DFT results

BaScB$_{2}$O$_{6}$ (R$\bar{3}$, rhombohedral), Si replacing B (SiB), substituted fraction x = 1/8 by DFT-r2SCAN => electronic density of states near the Fermi level (within about 0.4 eV) 0.393 states/eV per atom
Y$_{2}$Ir$_{3}$NiAl$_{4}$ (P$\bar{4}$m2, tetragonal), neutral Ni self-interstitial ($\mathrm{Ni_{i}}$), 30-site supercell by r²SCAN+rVV10 => electronic density of states near the Fermi level (within about 0.4 eV) 0.499 states/eV per atom
Sc$_{2}$GeN (R$\bar{3}$m, rhombohedral), neutral Ge-on-N antisite defect (GeN), 28-site supercell by DFT-r2SCAN => electronic density of states near the Fermi level (within about 0.4 eV) 0.281 states/eV per atom
L12 PtCu$_{3}$, W replacing Pt (WPt), substituted fraction x = 1/8 by AM05 (remark: doubtful: the average over energy may be far from the value at the Fermi level itself, and can even change the other way) => electronic density of states near the Fermi level (within about 0.4 eV) 0.494 states/eV per atom
Ti$_{3}$Ir$_{2}$Pd (P4/mmm, tetragonal), neutral Ir vacancy defect (VIr), 24-site supercell by DFT-HSE06 => electronic density of states near the Fermi level (within about 0.4 eV) 0.656 states/eV per atom
ordered BaMg$_{0.5}$Zn$_{1.5}$Au$_{2}$ (P$\bar{4}$m2, tetragonal), neutral Ba vacancy defect (VBa), 30-site supercell by DFT-PBEsol => electronic density of states near the Fermi level (within about 0.4 eV) 0.465 states/eV per atom
Pd4In3 (R-3), Zn substituting for In, 1 in 12 by DFT-PBEsol => electronic density of states near the Fermi level (within about 0.4 eV) 0.389 states/eV per atom
TaWSSe$_{3}$ (Cm, monoclinic), Nb replacing Ta (NbTa) (next to 1 S and 5 Se), substituted fraction x = 1/4 by HSE06+D3(BJ) => electronic density of states near the Fermi level (within about 0.4 eV) 0.287 states/eV per atom
TaCo$_{5}$Cu$_{2}$ (I4/mmm, tetragonal) by DFT-PBEsol (remark: doubtful: it relaxed to a cell whose proportions differ from the given one's by over 8%) => electronic density of states near the Fermi level (within about 0.4 eV) 1.267 states/eV per atom, near-E$_{F}$ spin polarization -46.42 %, maximum local spin moment 1.103 μB
Ge6Si5C (Pm) by DFT-r2SCAN => electronic density of states near the Fermi level (within about 0.4 eV) 0.052 states/eV per atom
MgScPt$_{4}$Si$_{2}$ (Amm2, orthorhombic), neutral Si vacancy defect (VSi) (9-fold site), 24-site supercell by HSE12s => electronic density of states near the Fermi level (within about 0.4 eV) 0.279 states/eV per atom
In3Al5N6P2 (P3m1), neutral Al-on-In antisite (site 2 of 3), 64-atom cell by DFT-r2SCAN => electronic density of states near the Fermi level (within about 0.4 eV) 0.052 states/eV per atom
ZrNi$_{2}$Si$_{2}$ (I4/mmm, tetragonal), Sn replacing Si (SnSi), substituted fraction x = 1/10 by optB86b-vdW => electronic density of states near the Fermi level (within about 0.4 eV) 0.597 states/eV per atom
HfCoGe$_{2}$ (P4/nmm, tetragonal), Ti replacing Hf (TiHf), substituted fraction x = 1/8 by rev-vdW-DF2 => electronic density of states near the Fermi level (within about 0.4 eV) 0.553 states/eV per atom
FeCo2Ge2 (Pmma), Sb substituting for Ge (9-fold site), 25% Sb by DFT-r2SCAN => electronic density of states near the Fermi level (within about 0.4 eV) 0.639 states/eV per atom, near-E$_{F}$ spin polarization -27.50 %, cell spin magnetic moment 6.831 μB, maximum local spin moment 2.798 μB
YMnNi$_{4}$ (F$\bar{4}$3m, cubic), Sr replacing Y (SrY), substituted fraction x = 1/4 by r²SCAN+rVV10 => electronic density of states near the Fermi level (within about 0.4 eV) 0.722 states/eV per atom, near-E$_{F}$ spin polarization -54.08 %, cell spin magnetic moment 23.41 μB, maximum local spin moment 4.227 μB